Computed values

r2SCAN run on interstitial C solute at the asymmetric Σ75 CSL boundary (3 -4 0)/(2 -11 10) (misorientation angle 52.2°) in CsCl-structure RuAl, site ranked 16 of 125 by stability with a machine-learned interatomic potential (1 = most stable), 0.75 solute atoms/nm² (remark: not checked against measurements) finished: solute segregation energy with respect to its preferred site in bulk RuAl (negative = favourable) = -0.48 eV